First-principles data

ωB97M-V/SMD//B3LYP-D4 run on the aqueous cleavage of the Si-Si bond of Si(SiH3)(OH)2-SiH3 (a cluster model of silicon) by HF, 6 further explicit waters, etchant at 1 mol/L, associative path (remark: this method missed its lab check; rough, as its top isn't a saddle) finished: gas-phase electronic term ΔE‡_gas of the Gibbs energy of activation at 25 °C = -1.6 kJ mol⁻¹, ΔΔG‡_solv (continuum model, 25 °C) = -7.0 kJ mol⁻¹, ZPE correction to the activation free energy at 25 °C = 11.7 kJ mol⁻¹, thermal enthalpy correction to ΔG‡ (excluding ZPE) at 25 °C = -3.8 kJ mol⁻¹, entropic contribution (−TΔS‡) to the Gibbs free energy of activation at 25 °C = 63.6 kJ mol⁻¹
ωB97M-V/SMD//B3LYP-D4 run on aqueous hydrolysis of the Si–N bond in the silicon nitride cluster model Si(NH₂)₃–N(SiH₃)₂, assisted by acetic acid, 3 additional explicit water molecules, 1 M etchant, associative mechanism (remark: this method missed its lab check; probably overstates the barrier, as another protonated group would leave first; ωB97M-V's Si-N barriers are far below those from measured etch rates) finished: gas-phase electronic term ΔE‡_gas of the Gibbs energy of activation at 25 °C = 18.6 kJ mol⁻¹, ΔΔG‡_solv (continuum model, 25 °C) = 55.0 kJ mol⁻¹, ZPE correction to the activation free energy at 25 °C = -15.8 kJ mol⁻¹, thermal enthalpy correction to ΔG‡ (excluding ZPE) at 25 °C = -1.2 kJ mol⁻¹, entropic contribution (−TΔS‡) to the Gibbs free energy of activation at 25 °C = 4.0 kJ mol⁻¹
ωB97M-V/SMD//B3LYP-D4 run on splitting of the Si–N linkage of Si(OH)₂F-NHSiH₃ (a molecular model of silicon nitride) by a pair of HF molecules in aqueous media, with 3 extra water molecules treated explicitly, 1 mol L⁻¹ preassembled etchant, via an associative pathway (remark: this method missed its lab check; ωB97M-V's Si-N barriers are far below those from measured etch rates) finished: gas-phase electronic term ΔE‡_gas of the Gibbs energy of activation at 25 °C = -24.0 kJ mol⁻¹, ΔΔG‡_solv (continuum model, 25 °C) = -7.6 kJ mol⁻¹, ZPE correction to the activation free energy at 25 °C = 15.7 kJ mol⁻¹, thermal enthalpy correction to ΔG‡ (excluding ZPE) at 25 °C = -0.7 kJ mol⁻¹, entropic contribution (−TΔS‡) to the Gibbs free energy of activation at 25 °C = 56.4 kJ mol⁻¹
ωB97M-V/SMD//B3LYP-D4 run on the aqueous cleavage of the Si-Ge bond of SiH2(GeH3)-GeH3 (a cluster model of SiGe) by water, 6 further explicit waters, in pure water, associative path (remark: this method missed its lab check; ωB97M-V's barriers for Ge and SiGe are far above those from measured etch rates) finished: gas-phase electronic term ΔE‡_gas of the Gibbs energy of activation at 25 °C = 100.4 kJ mol⁻¹, ΔΔG‡_solv (continuum model, 25 °C) = -49.9 kJ mol⁻¹, ZPE correction to the activation free energy at 25 °C = 2.4 kJ mol⁻¹, thermal enthalpy correction to ΔG‡ (excluding ZPE) at 25 °C = -1.5 kJ mol⁻¹, entropic contribution (−TΔS‡) to the Gibbs free energy of activation at 25 °C = 50.7 kJ mol⁻¹
ωB97M-V/SMD//B3LYP-D4 run on splitting of the silicon model compound Si(SiH₃)₂F-SiH₃ at the Si-Si bond by the NH₂O⁻ anion in water, 3 additional explicit water molecules, 1 M etchant, associative mechanism (remark: this method missed its lab check; rough, as its top isn't a saddle) finished: gas-phase electronic term ΔE‡_gas of the Gibbs energy of activation at 25 °C = 95.2 kJ mol⁻¹, ΔΔG‡_solv (continuum model, 25 °C) = -25.0 kJ mol⁻¹, ZPE correction to the activation free energy at 25 °C = -3.4 kJ mol⁻¹, thermal enthalpy correction to ΔG‡ (excluding ZPE) at 25 °C = -5.0 kJ mol⁻¹, entropic contribution (−TΔS‡) to the Gibbs free energy of activation at 25 °C = 10.3 kJ mol⁻¹
ωB97M-V/SMD//B3LYP-D4 run on neutral aqueous hydrolysis of TaO(OH)₂–OTaO(OH)₂ (a cluster mimicking Ta₂O₅) at the Ta–O bond, microsolvated by 6 additional waters, hydrolysis in pure water (remark: this method missed its lab check; the metal has fewer neighbors than in many solids, so may react far more easily than its film; the metal may hold too few waters; ωB97M-V's barriers on metals are below measured ones; forms with a further bridge, which can be much lower, were left out) finished: gas-phase electronic term ΔE‡_gas of the Gibbs energy of activation at 25 °C = 101.1 kJ mol⁻¹, ΔΔG‡_solv (continuum model, 25 °C) = -32.5 kJ mol⁻¹, ZPE correction to the activation free energy at 25 °C = -1.2 kJ mol⁻¹, thermal enthalpy correction to ΔG‡ (excluding ZPE) at 25 °C = -1.7 kJ mol⁻¹, entropic contribution (−TΔS‡) to the Gibbs free energy of activation at 25 °C = 2.2 kJ mol⁻¹
ωB97M-V/SMD//B3LYP-D4 run on reaction of H₃PO₄ with TaO(OH)₂–OTaO(OH)₂ (model compound for Ta₂O₅) that cleaves the Ta–O linkage in aqueous solution, 2 additional explicit water molecules, 1 M etchant, pathway in which the metal first binds the incoming group (remark: this method missed its lab check; a lower path may exist; the metal has fewer neighbors than in many solids, so may react far more easily than its film; the metal may hold too few waters; ωB97M-V's barriers on metals are below measured ones; forms with a further bridge, which can be much lower, were left out) finished: gas-phase electronic term ΔE‡_gas of the Gibbs energy of activation at 25 °C = 153.2 kJ mol⁻¹, ΔΔG‡_solv (continuum model, 25 °C) = -85.1 kJ mol⁻¹, ZPE correction to the activation free energy at 25 °C = 2.9 kJ mol⁻¹, thermal enthalpy correction to ΔG‡ (excluding ZPE) at 25 °C = -0.6 kJ mol⁻¹, entropic contribution (−TΔS‡) to the Gibbs free energy of activation at 25 °C = -1.1 kJ mol⁻¹
ωB97M-V/SMD//B3LYP-D4 run on reaction of H₃PO₄ with SiF₃–NHSi(CH₃)₃ (model compound for SiCN) that cleaves the Si–N linkage in aqueous solution, 3 additional explicit water molecules, 1 M etchant, associative mechanism (remark: this method missed its lab check; rough, as its top isn't a saddle; ωB97M-V's Si-N barriers are far below those from measured etch rates) finished: gas-phase electronic term ΔE‡_gas of the Gibbs energy of activation at 25 °C = 86.6 kJ mol⁻¹, ΔΔG‡_solv (continuum model, 25 °C) = -9.3 kJ mol⁻¹, ZPE correction to the activation free energy at 25 °C = -9.7 kJ mol⁻¹, thermal enthalpy correction to ΔG‡ (excluding ZPE) at 25 °C = 2.1 kJ mol⁻¹, entropic contribution (−TΔS‡) to the Gibbs free energy of activation at 25 °C = -6.2 kJ mol⁻¹
ωB97M-V/SMD//B3LYP-D4 run on Si(OSiH₃)₃-OH + H2O Si-O bond-cleavage step in water with CH3COOH help, on a cluster model of SiO₂, 3 additional explicit water molecules, 1 M etchant, associative mechanism (remark: this method missed its lab check) finished: gas-phase electronic term ΔE‡_gas of the Gibbs energy of activation at 25 °C = 0.4 kJ mol⁻¹, ΔΔG‡_solv (continuum model, 25 °C) = 16.1 kJ mol⁻¹, ZPE correction to the activation free energy at 25 °C = -4.1 kJ mol⁻¹, thermal enthalpy correction to ΔG‡ (excluding ZPE) at 25 °C = -3.6 kJ mol⁻¹, entropic contribution (−TΔS‡) to the Gibbs free energy of activation at 25 °C = 64.2 kJ mol⁻¹
ωB97M-V/SMD//B3LYP-D4 run on neutral aqueous hydrolysis of InCl₂(H₂O)–NHIn(OH)₂(H₂O) (a cluster mimicking InN) at the In–N bond, microsolvated by 3 additional waters, hydrolysis in pure water (remark: this method missed its lab check; the metal has fewer neighbors than in many solids, so may react far more easily than its film; the metal may hold too few waters; ωB97M-V's barriers on metals are below measured ones; forms with a further bridge, which can be much lower, were left out) finished: gas-phase electronic term ΔE‡_gas of the Gibbs energy of activation at 25 °C = 115.7 kJ mol⁻¹, ΔΔG‡_solv (continuum model, 25 °C) = -42.5 kJ mol⁻¹, ZPE correction to the activation free energy at 25 °C = -8.7 kJ mol⁻¹, thermal enthalpy correction to ΔG‡ (excluding ZPE) at 25 °C = 2.0 kJ mol⁻¹, entropic contribution (−TΔS‡) to the Gibbs free energy of activation at 25 °C = -6.7 kJ mol⁻¹
ωB97M-V/SMD//B3LYP-D4 run on Si–Br bond-breaking reaction of Si(SiH₃)₃–Br, a cluster model for Si following halogen-based etching, with OH⁻(aq), without additional explicit water molecules, etchant 1 mol L⁻¹, direct path (no adduct) (remark: this method missed its lab check; rough, as its top isn't a saddle; with so few waters the barrier may be far off) finished: gas-phase electronic term ΔE‡_gas of the Gibbs energy of activation at 25 °C = -87.6 kJ mol⁻¹, ΔΔG‡_solv (continuum model, 25 °C) = 77.3 kJ mol⁻¹, ZPE correction to the activation free energy at 25 °C = 3.2 kJ mol⁻¹, thermal enthalpy correction to ΔG‡ (excluding ZPE) at 25 °C = 1.2 kJ mol⁻¹, entropic contribution (−TΔS‡) to the Gibbs free energy of activation at 25 °C = 25.0 kJ mol⁻¹
ωB97M-V/SMD//B3LYP-D4 run on aqueous cleavage of the Si-H bond of Si-H at a corner of a ten-atom cage cut from silicon and capped with H, as on a (111) face (a cluster model of silicon) by HF with H3O⁺, microsolvated by 3 additional H2O, c(preassociated etchant) = 1 mol/L, direct path without an adduct (remark: this method missed its lab check) finished: gas-phase electronic term ΔE‡_gas of the Gibbs energy of activation at 25 °C = 111.4 kJ mol⁻¹, ΔΔG‡_solv (continuum model, 25 °C) = -22.1 kJ mol⁻¹, ZPE correction to the activation free energy at 25 °C = 0.9 kJ mol⁻¹, thermal enthalpy correction to ΔG‡ (excluding ZPE) at 25 °C = 3.2 kJ mol⁻¹, entropic contribution (−TΔS‡) to the Gibbs free energy of activation at 25 °C = 49.7 kJ mol⁻¹
ωB97M-V/SMD//B3LYP-D4 run on breaking of the Mo-O bond in a cluster model of MoO₃, MoO₂(OH)-OMoO₂OH, on reaction with F⁻ in the aqueous phase, no added explicit water, 1 mol L⁻¹ etchant, pathway initiated by coordination of the incoming group at the metal (remark: this method missed its lab check; the vibrations don't confirm a saddle; the metal has fewer neighbors than in many solids, so may react far more easily than its film; the metal may hold too few waters; with so few waters the barrier may be far off; ωB97M-V's barriers on metals are below measured ones; forms with a further bridge, which can be much lower, were left out) finished: gas-phase electronic term ΔE‡_gas of the Gibbs energy of activation at 25 °C = 11.6 kJ mol⁻¹, ΔΔG‡_solv (continuum model, 25 °C) = 19.0 kJ mol⁻¹, ZPE correction to the activation free energy at 25 °C = -8.9 kJ mol⁻¹, thermal enthalpy correction to ΔG‡ (excluding ZPE) at 25 °C = -1.5 kJ mol⁻¹, entropic contribution (−TΔS‡) to the Gibbs free energy of activation at 25 °C = 2.6 kJ mol⁻¹
ωB97M-V/SMD//B3LYP-D4 run on H₃PO₄-induced cleavage of the Sn-O bond in the Sn(OH)₃-OZn(OH)(H₂O)₂ cluster model of an In, Ga, Zn or Sn oxide (e.g. IGZO or ITO), in aqueous solution, 3 additional explicit water molecules, 1 M etchant, pathway in which the metal first binds the incoming group (remark: this method missed its lab check; the metal has fewer neighbors than in many solids, so may react far more easily than its film; the metal may hold too few waters; ωB97M-V's barriers on metals are below measured ones; forms with a further bridge, which can be much lower, were left out) finished: gas-phase electronic term ΔE‡_gas of the Gibbs energy of activation at 25 °C = 59.5 kJ mol⁻¹, ΔΔG‡_solv (continuum model, 25 °C) = -16.3 kJ mol⁻¹, ZPE correction to the activation free energy at 25 °C = -0.2 kJ mol⁻¹, thermal enthalpy correction to ΔG‡ (excluding ZPE) at 25 °C = 0.9 kJ mol⁻¹, entropic contribution (−TΔS‡) to the Gibbs free energy of activation at 25 °C = -1.8 kJ mol⁻¹
ωB97M-V/SMD//B3LYP-D4 run on aqueous SiF₃-OPO(OH)₂ + H2O reaction (Si–O cleavage, cluster model of phosphosilicate glass), pure water, 3 explicit water molecules added, via the associative pathway (remark: this method missed its lab check) finished: gas-phase electronic term ΔE‡_gas of the Gibbs energy of activation at 25 °C = 5.4 kJ mol⁻¹, ΔΔG‡_solv (continuum model, 25 °C) = 12.3 kJ mol⁻¹, ZPE correction to the activation free energy at 25 °C = 0.5 kJ mol⁻¹, thermal enthalpy correction to ΔG‡ (excluding ZPE) at 25 °C = -2.1 kJ mol⁻¹, entropic contribution (−TΔS‡) to the Gibbs free energy of activation at 25 °C = 4.8 kJ mol⁻¹
ωB97M-V/SMD//B3LYP-D4 run on cleavage of the Si–H bond in Si(SiH₃)₂F-H (Si cluster model) by aqueous NH₂O⁻, 3 additional explicit water molecules, 1 M etchant, associative mechanism (remark: this method missed its lab check) finished: gas-phase electronic term ΔE‡_gas of the Gibbs energy of activation at 25 °C = 97.5 kJ mol⁻¹, ΔΔG‡_solv (continuum model, 25 °C) = -14.7 kJ mol⁻¹, ZPE correction to the activation free energy at 25 °C = -10.7 kJ mol⁻¹, thermal enthalpy correction to ΔG‡ (excluding ZPE) at 25 °C = -3.3 kJ mol⁻¹, entropic contribution (−TΔS‡) to the Gibbs free energy of activation at 25 °C = 8.4 kJ mol⁻¹
ωB97M-V/SMD//B3LYP-D4 run on the aqueous oxidation of the Ge-Ge bond of GeH(OH)2-GeH3 (a cluster model of germanium) by H2SO5, 3 further explicit waters, etchant at 1 mol/L, its parts already together, multistep oxidation (remark: this method missed its lab check; B3LYP-D4 and ωB97M-V disagree, so the saddle may be misplaced; probably too high, as this functional overestimates saddles with a long O-O bond; ωB97M-V's barriers for Ge and SiGe are far above those from measured etch rates) finished: gas-phase electronic term ΔE‡_gas of the Gibbs energy of activation at 25 °C = 85.2 kJ mol⁻¹, ΔΔG‡_solv (continuum model, 25 °C) = -47.8 kJ mol⁻¹, ZPE correction to the activation free energy at 25 °C = 4.6 kJ mol⁻¹, thermal enthalpy correction to ΔG‡ (excluding ZPE) at 25 °C = -1.5 kJ mol⁻¹, entropic contribution (−TΔS‡) to the Gibbs free energy of activation at 25 °C = 58.4 kJ mol⁻¹
ωB97M-V/SMD//B3LYP-D4 run on Si-O bond breaking by H₃PO₄(aq) plus H₃O⁺(aq) in SiO₂ modeled as a Si(OH)₂F-OSiH₃ cluster, with 3 extra water molecules treated explicitly, 1 mol L⁻¹ preassembled etchant, via an associative pathway (remark: this method missed its lab check) finished: gas-phase electronic term ΔE‡_gas of the Gibbs energy of activation at 25 °C = 12.2 kJ mol⁻¹, ΔΔG‡_solv (continuum model, 25 °C) = -25.1 kJ mol⁻¹, ZPE correction to the activation free energy at 25 °C = 21.4 kJ mol⁻¹, thermal enthalpy correction to ΔG‡ (excluding ZPE) at 25 °C = -6.6 kJ mol⁻¹
ωB97M-V/SMD//B3LYP-D4 run on acidic hydrolysis of Si(OH)₃-OSi(CH₃)₃ at the Si-O bond by H₃O⁺ in water (cluster model of a silylated oxide or low-k film), 3 additional explicit water molecules, 1 M etchant, associative mechanism (remark: this method missed its lab check; probably too high, as the hydronium must stay beside the bond) finished: gas-phase electronic term ΔE‡_gas of the Gibbs energy of activation at 25 °C = -42.5 kJ mol⁻¹, ΔΔG‡_solv (continuum model, 25 °C) = 61.8 kJ mol⁻¹, ZPE correction to the activation free energy at 25 °C = 8.8 kJ mol⁻¹, thermal enthalpy correction to ΔG‡ (excluding ZPE) at 25 °C = -6.1 kJ mol⁻¹, entropic contribution (−TΔS‡) to the Gibbs free energy of activation at 25 °C = 67.3 kJ mol⁻¹
ωB97M-V/SMD//B3LYP-D4 run on the aqueous cleavage of the Ge-Si bond of Ge(OH)F2-SiH3 (a cluster model of SiGe) by HF, 3 further explicit waters, etchant at 1 mol/L, associative path (remark: this method missed its lab check; ωB97M-V's barriers for Ge and SiGe are far above those from measured etch rates) finished: gas-phase electronic term ΔE‡_gas of the Gibbs energy of activation at 25 °C = 155.1 kJ mol⁻¹, ΔΔG‡_solv (continuum model, 25 °C) = -12.3 kJ mol⁻¹, ZPE correction to the activation free energy at 25 °C = -1.7 kJ mol⁻¹, thermal enthalpy correction to ΔG‡ (excluding ZPE) at 25 °C = -0.1 kJ mol⁻¹, entropic contribution (−TΔS‡) to the Gibbs free energy of activation at 25 °C = 52.7 kJ mol⁻¹
ωB97M-V/SMD//B3LYP-D4 run on neutral aqueous hydrolysis of Si(OH)₃–OSi(OH)₂F (a cluster mimicking SiO₂) at the Si–O bond, pure water, 3 explicit water molecules added, via the associative pathway (remark: this method missed its lab check) finished: gas-phase electronic term ΔE‡_gas of the Gibbs energy of activation at 25 °C = 93.1 kJ mol⁻¹, ΔΔG‡_solv (continuum model, 25 °C) = -21.7 kJ mol⁻¹, ZPE correction to the activation free energy at 25 °C = 0.7 kJ mol⁻¹, thermal enthalpy correction to ΔG‡ (excluding ZPE) at 25 °C = -3.3 kJ mol⁻¹, entropic contribution (−TΔS‡) to the Gibbs free energy of activation at 25 °C = 7.2 kJ mol⁻¹
ωB97M-V/SMD//B3LYP-D4 run on splitting of the silicon model compound Si(SiH₃)F₂-SiH₃ at the Si-Si bond by the HF₂⁻ anion in water, 6 additional explicit water molecules, 1 M etchant, associative mechanism (remark: this method missed its lab check; rough, as its top isn't a saddle; B3LYP-D4 and ωB97M-V disagree, so the saddle may be misplaced) finished: gas-phase electronic term ΔE‡_gas of the Gibbs energy of activation at 25 °C = 50.6 kJ mol⁻¹, ΔΔG‡_solv (continuum model, 25 °C) = -65.5 kJ mol⁻¹, ZPE correction to the activation free energy at 25 °C = 3.0 kJ mol⁻¹, thermal enthalpy correction to ΔG‡ (excluding ZPE) at 25 °C = 1.7 kJ mol⁻¹, entropic contribution (−TΔS‡) to the Gibbs free energy of activation at 25 °C = 51.5 kJ mol⁻¹
ωB97M-V/SMD//B3LYP-D4 run on HF-induced splitting of the Si–N bond in a water-solvated silicon nitride cluster (Si(OH)₃-NH₂), no additional explicit waters, 1 M etchant, associative pathway (remark: this method missed its lab check; ωB97M-V's Si-N barriers are far below those from measured etch rates) finished: gas-phase electronic term ΔE‡_gas of the Gibbs energy of activation at 25 °C = 37.1 kJ mol⁻¹, ΔΔG‡_solv (continuum model, 25 °C) = 2.0 kJ mol⁻¹, ZPE correction to the activation free energy at 25 °C = -13.7 kJ mol⁻¹, thermal enthalpy correction to ΔG‡ (excluding ZPE) at 25 °C = 3.9 kJ mol⁻¹, entropic contribution (−TΔS‡) to the Gibbs free energy of activation at 25 °C = -9.4 kJ mol⁻¹
ωB97M-V/SMD//B3LYP-D4 run on neutral aqueous hydrolysis of HfF₃–OHf(OH)₃ (a cluster mimicking HfO₂) at the Hf–O bond, microsolvated by 3 additional waters, hydrolysis in pure water (remark: this method missed its lab check; the metal has fewer neighbors than in many solids, so may react far more easily than its film; the metal may hold too few waters; ωB97M-V's barriers on metals are below measured ones; forms with a further bridge, which can be much lower, were left out) finished: gas-phase electronic term ΔE‡_gas of the Gibbs energy of activation at 25 °C = 74.3 kJ mol⁻¹, ΔΔG‡_solv (continuum model, 25 °C) = -8.5 kJ mol⁻¹, ZPE correction to the activation free energy at 25 °C = -1.8 kJ mol⁻¹, thermal enthalpy correction to ΔG‡ (excluding ZPE) at 25 °C = -0.4 kJ mol⁻¹, entropic contribution (−TΔS‡) to the Gibbs free energy of activation at 25 °C = 0.1 kJ mol⁻¹